Within DFT (r2SCAN), RhCaGe3 (I4mm) is found to have a DOS at EF of 0.33 per eV per atom. Within DFT (r2SCAN), Sn5IrCa (P4/mmm) is found to have an unscreened plasma frequency of 4.30 eV, a Fermi velocity vF (rms) of 7.58 ×10⁵ m/s, a figure of merit ρ0λ of 21.3 ×10⁻¹⁶ Ω m², a ħω_p,min of 4.25 eV, a maximum plasma frequency of 4.33 eV and a ρ0λ along the best axis of 21.3 ×10⁻¹⁶ Ω m². BiSb3Te6 (R3m) was studied in r2SCAN shifted to the HSE06 gap + spin-orbit coupling, where its refractive index n (λ → ∞) equals 6.81, its high-frequency dielectric constant ε∞ equals 46.4, its refractive index at a wavelength of 589 nm equals 4.87, its long-wavelength birefringence equals 1.278, its birefringence Δn at 589 nm equals 1.638 and its direct-transition absorption onset at α = 1 × 10⁴ cm⁻¹ equals 0.30 eV. La6SiSe2S3 (C2/m) was studied in r2SCAN+rVV10, where its second-order elastic constant C46 equals -12.3 GPa. Within DFT (r2SCAN), Ru6Hf5Mg (Immm) is found to have a real part of the relative permittivity at 633 nm of 8.0 and an imaginary permittivity ε″ at 633 nm of 22. Within r2SCAN+rVV10, In6Cs2Ge3Te14 (P-3m1) is found to have an electron density-of-states effective mass of 0.54 mₑ, an effective density of states in the conduction band at 300 K of 1e+19 cm⁻³, an energy of the next conduction band above the lowest one of 0.11 eV, an effective mass of a hole (m*h) of 1.0 mₑ, a valence-band density-of-states effective mass of 1.5 mₑ and a NV (300 K) of 4.6e+19 cm⁻³. CaAgZn (Ima2) was studied in DFT (r2SCAN), where its ħω_p (intraband, unscreened) equals 4.54 eV, its minimum unscreened ħω_p over polarizations equals 3.80 eV, its position of the lowest plasmon resonance equals 10.43 eV, its plasmonic quality factor −ε1/ε2 at 633 nm equals 0.88, its solar absorptivity of the opaque material equals 28 % and its T_lum (film thickness 10 nm) equals 32 %. Within DFT (r2SCAN), SrCa(OH)2Br2 (P3m1) is found to have an ab-plane hole mass of 1.8 mₑ and a hole effective mass along [001] of 21 mₑ. La2GeS5 (Pbam) was studied in DFT (r2SCAN), where its solar absorptivity of the opaque material equals 71 %, its T_lum (film thickness 10 nm) equals 61 %, its hyperbolic bandwidth equals 0.00 eV and its interband ε2 averaged over 800–2500 nm equals 4.3. Ga2RhFe (P4/mmm) was studied in DFT (r2SCAN), where its absorption cross section per unit volume of a small sphere in water from 400 to 700 nm equals 14 μm²/μm³ and its absorption cross section per unit volume of a small sphere in water from 700 to 1350 nm equals 3.7 μm²/μm³. AuPdMg2 (P4/mmm) was studied in DFT (r2SCAN), where its minimum Mg–Au interatomic distance equals 2.78 Å and its minimum Mg–Pd interatomic distance equals 2.78 Å. Np3TlRb4Se8 (R-3m) was studied in r2SCAN+rVV10, where its D(EF) with spin-orbit interaction equals 0.36 per eV per atom. Within r2SCAN+U, PdNiO3 (C2/c) is found to have an electron density-of-states effective mass of 4.2 mₑ, an effective density of states in the conduction band at 300 K of 2.1e+20 cm⁻³, an E(next same-spin CB) − E(lowest CB) of 0.04 eV, an effective mass of a hole (m*h) of 5.0 mₑ, a valence-band density-of-states effective mass of 6.0 mₑ and a NV (300 K) of 3.7e+20 cm⁻³. Zn3PdBa (Pm-3m) was studied in DFT (r2SCAN), where its cell volume per atom equals 23.4 A^3/atom. Within DFT (r2SCAN), Ga2AgY (Pnma) is found to have an Y-site Vzz of 1.29 ×10²¹ V/m², an asymmetry parameter η of the Y EFG tensor of 0.58, an Ag-site Vzz of 1.23 ×10²¹ V/m² and an asymmetry parameter η of the Ag EFG tensor of 0.16. Within hybrid DFT (HSE06), Mn12O5F19 (P1) is found to have a computed single-spin-channel band gap of 6.17 eV. Within DFT (r2SCAN), YPt2Ga3 (P6/mmm) is found to have a 4d orbital population per Y atom (occupied states) of 2.0, a band center ε_4d − EF of occupied Y states of -2.72 eV, a 5d orbital population per Pt atom (occupied states) of 9.0, a band center ε_5d − EF of occupied Pt states of -3.86 eV, a 4s orbital population per Ga atom (occupied states) of 1.0 and a band center ε_4s − EF of occupied Ga states of -7.64 eV. C14H20O2 (P21/c) was studied in r2SCAN+rVV10, where its formation energy per atom equals -0.18 eV per atom. Within DFT (r2SCAN), Ir2MgSr3O9 (P-3m1) is found to have a 5d orbital population per Ir atom (occupied states) of 6.3, a band center ε_5d − EF of occupied Ir states of -4.97 eV, a 2p orbital population per O atom (occupied states) of 5.1 and a band center ε_2p − EF of occupied O states of -3.90 eV. NaCa2ScTe4 (P2/m) was studied in r2SCAN+rVV10, where its absolute value of eQV_zz/h at the scandium nucleus equals 9.99 MHz and its highest nuclear quadrupole resonance frequency of scandium equals 2.14 MHz. SrVF5 (P21/c) was studied in r2SCAN+U, where its critical temperature for antiferromagnetic order equals 1.1 K, its mean-field transition temperature TMF equals 16 K and its paramagnetic Curie–Weiss temperature equals 11 K. Within DFT (r2SCAN), Al3Pt4La2Ge (P-4m2) is found to have a real part of the relative permittivity at 633 nm of -5.5 and an imaginary permittivity ε″ at 633 nm of 13. Within DFT (r2SCAN), Ni12BaB6 (R-3m) is found to have a Ba-site Vzz of 6.10 ×10²¹ V/m², an asymmetry parameter η of the Ba EFG tensor of 0.00, an absolute value of eQV_zz/h at the barium nucleus of 34.8 MHz, a highest nuclear quadrupole resonance frequency of barium of 17.4 MHz, a B-site Vzz of 0.68 ×10²¹ V/m² and an asymmetry parameter η of the B EFG tensor of 0.12. Zn2La2N3 (C2/m) was studied in DFT (r2SCAN), where its average volume of lanthanum atoms by Bader partitioning equals 18.7 Å³, its average volume of zinc atoms by Bader partitioning equals 13.6 Å³ and its average volume of nitrogen atoms by Bader partitioning equals 14.1 Å³.